Simulation summary

HSE06 ΔSCF on r2SCAN+rVV10 geometries run on am-HfO₂ with a surface F concentration of 6.7 at./nm², F atom (bonded to Cl; F-Cl 1.70 Å) of intact adsorbed ClF3, θ = 0.84 nm⁻² (remark: not checked against measurements; one small patch, and a learned potential made the glass; the surface is metastable, as it has a lower form; partly dissociated, with a bond stretched by over 18%; at best metastable, as a reacted form is lower; less sure, as electrons probably drifted into a level that the hole pulls down) finished: core-level F 1s binding-energy shift (relative to F bonded to Cl in gaseous ClF3, 1.61 Å from its heavy neighbour) = -4.34 eV
transition-state theory on HSE06-D3(BJ)//r2SCAN+rVV10 with a CCSD(T) cluster correction run on amorphous SiO₂ slab carrying 4.1 F atoms per nm² of surface, etch step (*O)2SiF2 + HF(g) → (*O)SiF3 + *OH (HF breaking the Si-O back bond; once the site has reacted with 1 HF), Si site, starting coordination 2 F (1.56, 1.57 Å) + 2 O (1.60, 1.60 Å), rupture of the 1.60 Å bond, lateral cell area 1.45 nm² (remark: r2SCAN+rVV10 missed its lab check on barriers; one patch of a glass that a learned potential made; one site of one small amorphous model; the surface is metastable, as it has a lower form) finished: log10 of the rate of crossing the barrier in s⁻¹ (from the gas at 1 Torr, per free site, 25 °C) = -14.8, log10 of the rate of crossing the barrier in s⁻¹ (from the gas at 1 Torr, per free site, 250 °C) = -7.6, log10 of the rate of crossing the barrier in s⁻¹ (from the gas at 1 Torr, per free site, 600 °C) = -3.7, log10 of the rate constant of crossing the barrier in s⁻¹ (from the adsorbed state, 25 °C) = -9.2, log10 of the rate constant of crossing the barrier in s⁻¹ (from the adsorbed state, 250 °C) = -0.2, log10 of the rate constant of crossing the barrier in s⁻¹ (from the adsorbed state, 600 °C) = 4.6
r2SCAN molecular dynamics run on structurally rearranged amorphous Si₃N₄ surface bearing NH₂ and NH groups, one impact of a neutral 25 eV Ne atom, θ = 0°, aim point 0.1 Å from the topmost Si atom, impact parameters 0.60 Å to H at 0.7 Å above the top and 0.66 Å to N at the top, T = 0 K, depth positive below the host's topmost atom and negative above (remark: one trajectory, not a mean; a learned potential made the glass) finished: depth of the projectile (at 0.8 fs) = -3.45 Å, depth of the projectile (at 5 fs) = -2.80 Å, depth of the projectile (at 9.3 fs) = -2.15 Å, depth of the projectile (at 13.6 fs) = -1.51 Å, depth of the projectile (at 17.8 fs) = -1.02 Å, depth of the projectile (at 19.7 fs) = -0.86 Å
PBEsol on HSE06 geometries run on wurtzite AlN (P63mc), O on N's site next to O on N's site, charge +1, spin 1/2, about Cs symmetry, nucleus: Al with 3 N at 1.88 to 1.91 Å and 1 O at 1.98 Å, 2.96 Å from the atom with the most spin, mean of 2 alike (remark: this charge is never the stable one) finished: quadrupole coupling eQVzz/h of ²⁷Al = 10.3 MHz, net spin on the atom (in its Voronoi cell) = 0.096 electrons